Simulation summary

DFT-PBEsol predicts that CdSnZn2Te4 [Aem2] has a theoretical band gap E<sub>g</sub> of 0.24 eV.
r2SCAN+rVV10 predicts that monoclinic Hf3 Pt1 S4 Te4 [P2/m] (+3% isotropic strain within the (100) plane) has a theoretical band gap E<sub>g</sub> of 0.00 eV.